First-principles data

With r²SCAN, we obtain for the 193Ir Mössbauer parameters of Zr<sub>2</sub>IrGa<sub>8</sub> (P4/mmm, #123) a quadrupole splitting ΔE<sub>Q</sub> of Ir of 1.30 mm/s, a principal component of the electric field gradient at the iridium site of 8.44 ×10²¹ V/m² and an electric field gradient asymmetry η at the iridium nucleus of 0.00.
Calculations on K2U2O7 (P21/c) with r2SCAN with spin–orbit coupling yield an intrinsic S at T = 900 K along the principal axis with the second-largest σ of -315 uV/K.
With r2SCAN with HSE06 band edges, we obtain for the point defect V<sub>Ge</sub> in CaMg<sub>3</sub>GeN<sub>4</sub> (Cm, #8) an unpaired electron count at charge -2 of 2.
Calculations on K2Pr2IrO7 (R-3c) with r²SCAN yield a magnitude of the Ir quadrupole coupling constant of 107 MHz and a highest NQR transition frequency for Ir of 53.5 MHz.
With r2SCAN+rVV10, we obtain for AuC3NH5Cl (P21/m) a principal component of the electric field gradient at the nitrogen site of 0.64 ×10²¹ V/m², an electric field gradient asymmetry η at the nitrogen nucleus of 0.51, a magnitude of the N quadrupole coupling constant of 0.319 MHz, a highest NQR transition frequency for N of 0.280 MHz, a principal component of the electric field gradient at the gold site of -62.5 ×10²¹ V/m² and an electric field gradient asymmetry η at the gold nucleus of 0.01.
With r2SCAN+rVV10, we obtain for the 197Au Mössbauer spectrum of Rb5AuO2 (Cmcm) a quadrupole splitting ΔE<sub>Q</sub> of Au of 0.10 mm/s, a principal component of the electric field gradient at the gold site of 0.99 ×10²¹ V/m² and an electric field gradient asymmetry η at the gold nucleus of 0.12.
Calculations on the 193Ir Mössbauer parameters of Ir<sub>6</sub>Al<sub>2</sub>B (Fm-3m, #225) with r²SCAN yield a quadrupole splitting ΔE<sub>Q</sub> of Ir of -2.18 mm/s, a principal component of the electric field gradient at the iridium site of -14.1 ×10²¹ V/m² and an electric field gradient asymmetry η at the iridium nucleus of 0.00.
With r²SCAN, we obtain for V<sub>3</sub>RuIr<sub>2</sub> (P4/mmm, #123) a principal component of the electric field gradient at the iridium site of 9.79 ×10²¹ V/m² and an electric field gradient asymmetry η at the iridium nucleus of 0.00.